Simulation summary

NaAu3 [Fm-3m] / PET-OMat-S (machine-learned potential) (remark: doubtful: the cell and its end members may not have kept one structure) / energy of mixing from Au and Na in the Im-3m structure: -153.2 meV/atom